Calculated properties

Co (P63/mmc), free-standing 1.19 nm thick (0001) film, 6 atomic layers, with 9.6 F atoms/nm² adsorbed in an ordered layer on the top face, 300 K, current along [11-20] by RPBE on rescaled PBEsol geometries (remark: not checked against measurements) => ballistic Landauer conductance per unit width at μ − E<sub>F</sub> = -0.2 eV 13.5 G₀/nm, ballistic Landauer conductance per unit width at μ − E<sub>F</sub> = -0.1 eV 12.6 G₀/nm, ballistic Landauer conductance per unit width at μ − E<sub>F</sub> = +0.1 eV 13.8 G₀/nm, ballistic Landauer conductance per unit width at μ − E<sub>F</sub> = +0.2 eV 15.2 G₀/nm
layered hexagonal (held flat) Zn0.67Mg0.33O with Ce on 4.17% of the cation sites and compensating vacancies on 4.17% of the cation sites, stress-free, one quasi-random Zn28Mg16Ce2O48 cell by r²SCAN (remark: not checked against measurements) => lattice constant a 3.469 angstrom, c-axis lattice parameter 4.407 angstrom
ordered Ga<sub>0.25</sub>Al<sub>0.75</sub>P (P-43m, #215), substitutional Re on the Ga site (Re<sub>Ga</sub>), atomically ordered alloy by HSE (remark: spin-orbit coupling matters here, and is left out; less sure for a partly filled d or f shell; a charge may not be stable) => (+2/+1) thermodynamic transition level above the valence band edge 0.25 eV, (+2/+1) thermodynamic transition level below the conduction band edge 2.05 eV
Ga dangling bond with N_3 back-bonding and an added O, near the Si<sub>3</sub>N<sub>4</sub>/GaN interface on the polar faces, 0.6 Å inside GaN from interface 1, Si<sub>3</sub>N<sub>4</sub>/GaN on the (0001) Ga face by HSE (remark: one site in one model; the passivant also bonds to other atoms; the defect moves or rebonds away from this site) => total spin moment in charge state -1 0.00 Bohr magnetons, nearest-neighbor distance of the O atom, to Si, charge state -1 1.602 angstrom, intrinsic atomic orbital charge, O atom, q = -1 -0.89 e
an O vacancy near the interface of amorphous Al2O3 on SnO(001), 1.7 Å into the amorphous Al2O3 from interface 1, total charge 0, reaction: the O vacancy + H2 → 2 H on its cations by HSE06+D3(BJ) (remark: one path at one site in one model; not checked against measurements) => initial-state energy relative to the isolated neutral site and gas-phase H<sub>2</sub> -0.17 eV, energy at the top of the minimum-energy path relative to the unreacted neutral site and isolated H<sub>2</sub> 0.72 eV, E<sub>FS</sub> relative to neutral site + H<sub>2</sub>(g) -0.92 eV
Sb interface diffusion at the Ru(0001) ∥ TiN(111) CSL interface (Ti termination), surface cell ratio 16:13, misorientation 13.9°, ε1 = 0.3% and ε2 = 0.3% in TiN by r²SCAN (remark: this method missed its lab check; an idealized interface) => energy of the segregated solute minus that at its most stable site in bulk Ru -0.87 eV
Y-doped tetragonal (P42/nmc) HfO<sub>2</sub> with Y on 6.25% of cation sites and compensating vacancies on 1.56% of O sites, in-plane lattice fixed to the polar phase's (001) plane at -3% biaxial strain, most stable orientation of this phase, one Hf<sub>30</sub>Y<sub>2</sub>O<sub>63</sub> special quasirandom structure by r2SCAN+rVV10 (remark: this method missed its lab check) => energy difference from the polar Pca2_1 film, E − E<sub>film</sub>(Pca2_1) 13.4 meV per formula unit
In-Zn-O in the amorphous phase (In:Zn at. ratio 1:2), O atom (bonded to 2 In and 2 Zn; 3.68 Å from the defect) at interstitial H (charge +1; as a hydroxyl; nearest metals Zn at 2.5 Å, Zn at 2.5 Å, Zn at 2.7 Å, Zn at 2.7 Å and In at 2.8 Å) by HSE06 on r2SCAN geometries (remark: such values missed their lab check; a learned potential made the glass) => ¹⁷O C_Q 2.63 MHz
C diffusion along the Σ7 (111) twist grain boundary in fcc Cu by GGA-PBEsol (remark: the same calculation in r2SCAN missed its lab check) => interstitial C E<sub>m</sub> ∥ [3-2-1] 0.79 eV, interstitial C E<sub>m</sub> ∥ [14-5] 0.79 eV
hydroxylated monoclinic HfO2(-111), with 2.3 terminal OH, 2.3 bridging OH and 2.3 H2O per nm², O atom (bonded to H and C; accepting an H bond from O, donating 2 H bonds to O) of intact adsorbed acetylacetone (enol), coverage 0.76 per nm² by PBEsol ΔSCF on r2SCAN+rVV10 geometries (remark: not checked against measurements; at best metastable, as a reacted form is lower) => ΔBE of O 1s with respect to O bonded to H and C in isolated gas-phase acetylacetone 0.38 eV
hydroxylated α-cristobalite SiO<sub>2</sub>(101) (4.9 OH/nm², single silanols), etch step (*O)SiF(CH3)2 + HCl(g) → *OH + SiClF(CH3)2(g) (HCl breaking the last Si-O back bond), in-plane cell area of 1.63 nm² by transition-state theory on HSE06-D3(BJ)//r2SCAN+rVV10 with a ωB97M-V cluster correction (remark: r2SCAN+rVV10 missed its lab check on barriers) => log10 of the reaction rate per free site in s⁻¹ from the gas phase at 1 Torr and 25 °C -13.7, log10 of the reaction rate per free site in s⁻¹ from the gas phase at 1 Torr and 250 °C -6.7, log10 of the reaction rate per free site in s⁻¹ from the gas phase at 1 Torr and 600 °C -2.9, log10 of the rate constant in s⁻¹ for reaction from the adsorbed state at 25 °C -10.2, log10 of the rate constant in s⁻¹ for reaction from the adsorbed state at 250 °C -0.6, log10 of the rate constant in s⁻¹ for reaction from the adsorbed state at 600 °C 4.4
indium phosphide, P self-interstitial (P<sub>i</sub>), total spin moment of 0 μB in the +1 charge state and 1 μB in the 0 charge state by HSE (remark: one vibration describes it poorly; such values missed their lab check) => dimensionless Huang–Rhys coupling constant S for the defect relaxing in charge state +1 from its charge 0 geometry 56, accepting-mode phonon energy ħΩ for charge state +1, along the +1/0 configuration coordinate 14 meV, accepting-mode phonon energy ħΩ for charge state 0, along the +1/0 configuration coordinate 13 meV
c-boron nitride, C-Si pair (C<sub>N</sub>–Si<sub>B</sub>), charge +1, spin 1/2, about C3v symmetry, nucleus: B with 3 N at 1.56 to 1.58 Å and 1 C at 1.57 Å, 1.57 Å from the atom with the most spin, mean of 3 alike by PBEsol on HSE06 geometries (remark: probably depends on the cell's size) => a<sub>iso</sub>(¹¹B) -5.14 MHz, ¹¹B anisotropic hyperfine constant b (A∥ = a + 2b) 1.24 MHz, nuclear quadrupole coupling constant of ¹¹B -1.11 MHz, net unpaired spin inside the atomic Voronoi polyhedron 0.009 electrons
interstitial H in amorphous In-Hf-Zn oxide (In:Hf:Zn = 3:1:2), 145-atom sample no. 3 by r2SCAN + transition-state theory (remark: a learned potential made the glass; the activation energy is too high, to judge by measurements on In-Ga-Zn oxides) => activation energy of diffusion for the defect in the +1 charge state, 100–400 °C 1.18 eV, log10 of the Arrhenius prefactor of the diffusivity in cm²/s for charge +1 between 100 and 400 °C -2.0
N3 Nb4 (I4/mmm, #139), Mn interstitial defect (Mn<sub>i</sub>) by r²SCAN => partial charge on manganese from Bader analysis -0.97 e, local magnetic moment on Mn 0 Bohr magnetons, defect relaxation volume 12.2 Å³, d<sub>min</sub>(Mn-Nb) 2.21 angstrom
interstitial B in the coincidence interface of θ-CuAl<sub>2</sub>(001), terminated by Al, with WC-type TaN(0001), terminated by N, A = 1.08 nm² per solute, coincidence lattice of 3:15 surface meshes, azimuthal rotation 15°, TaN strained by 0.1% and -3.7% by RPBE (remark: not checked against measurements; an idealized interface, with no sites tried inside the TaN) => segregation energy at the most stable site, relative to an interstitial site in bulk CuAl<sub>2</sub> (negative = favourable) -0.50 eV
Ga transport along the (10-12)/[1-210] symmetric tilt grain boundary in hexagonal close-packed Ru by GGA-PBEsol (remark: the same calculation in r2SCAN missed its lab check; may depend on the cell's width) => activation energy for migration of the Ga interstitial or interstitialcy along [10-1-1] 1.84 eV
β-Si<sub>3</sub>N<sub>4</sub>(10-10) with NH<sub>2</sub> and NH coverages of 4.5 and 4.5 nm⁻², etch step (*N)Si(OH)3 + H2O(g) → *NH + Si(OH)4(g) (H2O breaking the last Si-N back bond; once the site has reacted with 2 H2O; the site also has a dative bond to *NH2), in-plane cell area of 1.32 nm² by r2SCAN+rVV10 (remark: not checked against measurements) => binding energy of the reactant to the surface (negative if bound) -0.75 eV, overall reaction energy (isolated reactants to isolated products) -0.21 eV, ΔE (separated reactants → adsorbed products) -1.64 eV, energy required to desorb the volatile reaction product 1.43 eV
aqueous oxidation of the Si-Si bond of SiH(OH)-SiH2 in the ring SiH(OH)(SiH2)3 (a cluster model of amorphous silicon) by H2O2, explicit solvation by 3 extra waters, 1 molar etchant, oxidation in more than one elementary step by r2SCAN-D4/SMD//B3LYP-D4 (remark: this method missed its lab check) => Δ‡G at 25 °C (greatest increase from the reactants or any preceding local minimum) 44.5 kJ mol⁻¹, lg(k/s⁻¹) per bond from Eyring theory at 25 °C and c(etchant) = 1 mol/L 5.0
the aqueous cleavage of the Ge-O bond of GeH(SiH3)2-OH (a cluster model of SiGe) by H3PO4, 3 further explicit waters, etchant at 1 mol/L, associative path by r2SCAN-D4/SMD//B3LYP-D4 (remark: this method missed its lab check; the change with temperature is unreliable) => lg(k/s⁻¹) per bond from Eyring theory at 80 °C and c(etchant) = 1 mol/L 5.5, lg(k/s⁻¹) per bond from Eyring theory at 160 °C and c(etchant) = 1 mol/L 5.1
gas-phase protolysis Ta((CH3)3CN)(N(CH3)2)3 + CH3OH → Ta((CH3)3CN)(N(CH3)2)2(CH3O) + HN(CH3)2 by ωB97X-D3(BJ) => distance between the Ta and N atoms of the reacting bond in the first reactant 2.00 angstrom, Ta–N Mayer bond order in the first reactant (reacting bond) 1.06, net charge on the Ta atom in reactant 1 by Hirshfeld partitioning 0.67 e, H–O interatomic distance for the bond undergoing reaction in the second reactant 0.96 angstrom, Mayer bond order of the reacting H-O bond in the second reactant 0.98
zinc-blende GaAs (F-43m), Pt on Ga's site, charge +1, no free-carrier scattering, 1e20 defects/cm³ by PBEsol (partly with r2SCAN force constants) + T-matrix and Boltzmann transport (remark: the same calculation in r2SCAN missed its lab check on dopants that give free carriers; rough, as its electronic state depends on the k-points; the force constants are rough; sensitive to a small gap between the defect's levels) => lattice thermal conductivity at room temperature with defect scattering from the mass difference only 22.2 W/(m K)
slab model of the orthorhombic Pca21 ZrO<sub>2</sub> (101) surface (free-standing, 8 cation layers), polar along c, each face carrying 3 NH in place of 3 O per 37 Å² by r2SCAN+rVV10 (remark: not checked against measurements; the bare film is only metastable; it may have no barrier to the lower form; sensitive to the arrangement of H; only metastable) => ionisation energy minus that of the adsorbate-free film (taken from the bulk valence band edge, mean of both sides) -0.92 eV
Zn<sub>2</sub>SnO<sub>4</sub> (P<sub>4122</sub>) with F at 1.56% of the O positions and a dopant density of 7.7×10^20 cm^-3, dopants neutral and periodically repeated, neighbours 3 Zn and 1 Sn, cell held at the undoped r2SCAN lattice, Wyckoff site symmetry 1, SOC off by TASK on r2SCAN geometries (remark: the same calculation in HSE06 missed its lab check; another form is close in energy, and other methods may prefer it) => calculated energy gap change due to doping, between the band edges of host character -0.066 eV
niobium disilicide (P6<sub>2</sub>22, #180), B-vacancy pair (B<sub>i</sub>–V<sub>Nb</sub>), in a hole beside the vacant site by r2SCAN + defect scattering theory (remark: not checked against measurements) => Tr(Δρ<sub>0</sub>)/(3c) (c → 0) 80.6 μΩ cm per at.%, residual resistivity increase per at.% of defects along [100], dilute limit 98.4 μΩ cm per at.%, specific residual resistivity along the c axis (dilute limit) 44.8 μΩ cm per at.%
amorphous-phase In<sub>2</sub>O<sub>3</sub>, O atom (bonded to 3 In; 3.78 Å from the defect) at an O vacancy holding two H (charge +2; as one H on metal and a hydroxyl; the missing O was bonded to 4 In; nearest metals In at 2.0 Å, In at 2.3 Å, In at 2.4 Å, In at 2.9 Å and In at 4.0 Å) by r²SCAN (remark: such values missed their lab check; a learned potential made the glass) => ¹⁷O C_Q 4.06 MHz, quadrupole asymmetry parameter η 0.73
Al(dmap)Cl adsorbed on Al-terminated Ni2Al3(10-11), dmap: 1-dimethylamino-2-propoxide by r2SCAN+rVV10//rev-vdW-DF2 (remark: the same calculation in rev-vdW-DF2 missed its lab check) => energy of formation with respect to Al(s), CH<sub>4</sub>(g), H<sub>2</sub>O(g), NH<sub>3</sub>(g), HCl(g) and H<sub>2</sub>(g) 0.48 eV
amorphous InGaZnO<sub>4</sub> surface at a coverage of 6.9 OH per nm², W atom (in C8H19N2OW; bonded to 2 N and O, and to 2 O of the surface) of the adsorbed product of the step O-W(NtBu)2(NMe2)* + H2O → O-W(NtBu)2(OH)* + HNMe2 (earlier: W(NtBu)2(NMe2)2 binds at O-H and loses NMe2 as HNMe2), adsorption density 0.86 nm⁻² by HSE06 ΔSCF on r2SCAN+rVV10 geometries (remark: not checked against measurements; one small patch, and a learned potential made the glass; the surface is metastable, as it has a lower form; the product may have lower forms; less sure for a transition metal in a compound) => core-level W 4f7/2 binding-energy shift (relative to W bonded to 4 N in gaseous W(NtBu)2(NMe2)2) 0.93 eV
gaseous MoF5Cl, name: chloropentafluoromolybdenum by binary-encounter-Bethe (BEB) theory on G0W0 levels//ωB97X-D3(BJ) (remark: not checked against measurements) => σ<sub>ion</sub> (total, electron impact, 200 eV) 11.4 Å², σ<sub>ion</sub> (total, electron impact, 500 eV) 7.41 Å², σ<sub>ion</sub> (total, electron impact, 1000 eV) 4.69 Å²
substitutional Zn on the Al site at the Σ3 (111)[1-10] symmetric tilt grain boundary of CsCl-type NiAl, most favorable segregation site, 1 solute per 0.57 nm² by r²SCAN => minimum Zn-Ni distance from the solute 2.37 angstrom, minimum Zn-Al distance from the solute 2.80 angstrom, Bader charge of the Zn solute 0.13 e, Voronoi polyhedral volume of the Zn solute atom 11.8 Å³
Zn solute at the bcc Mo Σ3 (110) twist boundary, substitutional (Mo replaced), solute loading 2.37 atoms per nm² by LAK + Landauer transport (remark: the same calculation in r2SCAN missed its lab check on pure metals' clean boundaries; may not be converged) => segregation-induced change in GB specific resistance 0.19 fΩ m², RA product 0.982 fΩ m², mean electron reflectivity 52.2 %, conductance per area from the Landauer formula 0.5316 ×10¹⁵ S/m²
O vacancy with added H and F near the interface of monoclinic HfO2(001) on amorphous SiO2, located in the monoclinic-phase HfO<sub>2</sub>, 0.7 Å off interface #1 by r²SCAN (remark: one site in one model; a metastable level in HSE06; the same calculation in HSE06 missed its lab check) => (+2/+1) charge transition level above the VBM of monoclinic HfO<sub>2</sub> 4.30 eV, (+1/0) charge transition level above the VBM of monoclinic HfO<sub>2</sub> 1.28 eV